Simulation summary

r²SCAN run on Rh2CuZn3 [Cmmm, no. 65] finished: volume = 13.1 Å³ per atom
r²SCAN run on Bi2CoFeO6 [P4mm, no. 99], (102) facet (remark: may be polar) finished: surface energy = 0.92 J/m²
r2SCAN+rVV10 run on CsCu2I3 [Cmcm, no. 63] finished: formation energy = -0.73 eV per atom
r²SCAN run on Zn2Sn2AsP3 [C2], (210) surface finished: surface energy = 0.82 J/m²
r²SCAN run on WC-type chromium monocarbide finished: theoretical band gap = 0.00 eV
r²SCAN run on elpasolite Cs2KScCl6 [Fm-3m, no. 225] finished: formation energy = -2.42 eV per atom
r2SCAN+DMFT at 600 K run on Cu3Ni4ZrO12 [Im-3, no. 204] finished: magnetic ions' share of the states at the poorer edge of the gap by DMFT, taken as 0 if there is no gap or a wide band sets it = 0.00 %
r²SCAN run on Mn3Nb6O11 [P-3m1, no. 164] finished: largest atomic moment = 4.14 μB, magnetisation = 0.00 T, lead of parallel spins over the best other order = -48 meV per magnetic atom